[r²SCAN] glassy InGaZnO4, In atom (neighbours O at 2.11, 2.17, 2.20, 2.32 and 2.40 Å; H at 1.82 Å; nearest metal Ga at 3.04 Å; 1.82 Å from the defect) at an O vacancy holding one H (charge -1; as H on metal; the missing O was bonded to 2 In and 1 Ga; nearest metals In at 1.9 Å, In at 2.5 Å, Ga at 3.1 Å, Ga at 3.7 Å and Ga at 3.8 Å) (remark: not checked against measurements; a learned potential made the glass; it may ionize in a larger cell; metals trap two of the electrons, and in HSE06 such forms are almost never as stable as charge +1; without the cell's charged background, about 0.2 eV higher per unit of positive charge; with the core hole its sign may differ): initial-state In 1s binding-energy shift (relative to its element's mean in the defect-free film) = -0.27 eV, initial-state In 1s binding-energy shift (relative to the same atom without the defect) = 0.23 eV
[r2SCAN ΔSCF on r2SCAN+rVV10 geometries] β-Si3N4(0001) with 6.0 NH2 and 6.0 NH per nm², C atom (in C6H18HfN3; bonded to 3 H and C; one of 2 alike) of the adsorbed product of the step N-Hf(NEtMe)3* + NH3 → N-Hf(NH2)(NEtMe)2* + HNEtMe (earlier: Hf(NEtMe)4 binds at N-H and loses NEtMe as HNEtMe), coverage 0.67 per nm² (remark: not checked against measurements; the product may have lower forms): core-level C 1s binding-energy shift (relative to C bonded to 3 H and C in gaseous Hf(NEtMe)4) = -1.60 eV, initial-state part of the C 1s shift (relative to C bonded to 3 H and C in gaseous Hf(NEtMe)4) = -0.75 eV, final-state (screening) part of the C 1s shift (relative to C bonded to 3 H and C in gaseous Hf(NEtMe)4) = -0.85 eV
[RPBE//rev-vdW-DF2] RhF6(g) + 3/4 Si2H6(g) = Rh(s) + 3/2 SiF4(g) + 9/4 H2(g) (remark: this method missed its lab check, putting depositions too far uphill): electronic reaction energy = -14.39 eV, reaction free energy with each gas at 1 bar (200 °C) = -15.42 eV, reaction free energy with each gas at 1 bar (300 °C) = -15.63 eV, reaction free energy with each gas at 1 bar (400 °C) = -15.83 eV
[LDA] perovskite BaZrO3 with 4 Ca for Ba in 8 formula units, one quasi-random cell, stress-free, space group Pm, pseudocubic axes a ≤ b ≤ c (remark: the same calculation in r2SCAN+rVV10 missed its lab check; the perovskite cell's tilts and polarity may come from its cation order; the cell is polar, so this may be a frozen ferroelectric's response): soft-mode frequency along a = 68 cm-1, soft-mode frequency along b = 84 cm-1, soft-mode frequency along c = 163 cm-1, soft-mode share of the ionic permittivity along a = 0.14, soft-mode share of the ionic permittivity along b = 0.11, soft-mode share of the ionic permittivity along c = 0.14
[HSE06 ΔSCF on r2SCAN+rVV10 geometries] hydroxylated monoclinic HfO2(-111) surface (2.3 terminal OH/nm², 2.3 bridging OH/nm²), F atom (bonded to C, and to Hf of the surface) of intact adsorbed CHF3, surface concentration Γ = 0.76 nm⁻² (remark: not checked against measurements): core-level F 1s binding-energy shift (relative to F bonded to C in gaseous CHF3) = -1.20 eV
[detailed balance with unit sticking on optB88-vdW//rev-vdW-DF2] Si2Cl6 adsorbed on Si/Ti-terminated Ti5Si3(0001) (remark: the same calculation in rev-vdW-DF2 missed its lab check on binding energies; the program warned about an electronic state; some starts fell apart, so it may be short-lived): log10 of the desorption rate constant in s⁻¹ (200 °C) = 4.9, log10 of the desorption rate constant in s⁻¹ (300 °C) = 7.0, log10 of the desorption rate constant in s⁻¹ (400 °C) = 8.4
[HSE06] La on Ti's site in a stack of monoclinic ZrO2(010) between TiN(001) electrodes with 5.5 more O per nm², outermost electrode layer at interface 1, site coordinated by 5 N + 1 O, 9.2×10¹³ cm⁻² (remark: one site in one model; a hybrid's energy for a metal is a doubtful reference; not checked against measurements): formation energy at the electrode's Fermi level (against double hcp La and hcp Ti) = 0.92 eV
[r2SCAN-D4//ωB97X-D3(BJ)] the gas-phase dissociative electron attachment e⁻ + RuCpMe(CO) → RuCp(CO) + CH3⁻ (remark: not checked against measurements): thermochemical threshold energy at 0 K = 2.52 eV
[PBEsol] cubic tantalum(IV) carbide (TaC) (space group #225), [100] tensile deformation with full transverse and shear relaxation: true tensile stress (at 1% tensile strain) = 7.40 GPa, true tensile stress (at 2.5% tensile strain) = 16.6 GPa, true tensile stress (at 5% tensile strain) = 28.2 GPa
[r2SCAN+rVV10] amorphous Si2N2O, reaction Si-O + H2 → Si-H + H-O of one molecule with one Si-O bond, at one 1.64 Å bond picked as typical, with the attacked Si bonded to 1 O and 3 N, and the leaving O to 2 Si at an angle of 157° to the bond, at the transition state (remark: a learned potential made the glass): imaginary wavenumber with the rest of the glass held still = 885 cm-1, distance from the attacked Si to the leaving O = 2.02 Å, distance from the attacked Si to the molecule's attacking H = 1.64 Å, distance from the molecule's attacking H to the transferred H = 1.04 Å, distance from the leaving O to the transferred H = 1.17 Å
[r2SCAN+rVV10] amorphous Al2O3 with 7.2 OH/nm², reaction Mo(CO)6 → Mo(CO)5* + CO at a full inhibitor layer of HCOOH (bound by HCOOH + OH* → CHO2* + H2O; 4.5 per nm²), less one molecule per cell,, in-plane cell area 1.11 nm² (remark: one patch of a glass that a learned potential made; the slab has a lower form): Bader charge of the reacting O atom at the transition state = -1.52 e, Bader charge of the reacting Mo atom at the transition state = 1.39 e, Bader charge of the reacting C atom at the transition state = 1.22 e
[ωB97M-V//ωB97X-D3(BJ)] gaseous Si(vinyl)⁻, triplet, anion of: vinylsilicon (remark: the singlet is spin-contaminated, so the true gap is probably about twice this): electronic energy of the singlet relative to the triplet = 0.23 eV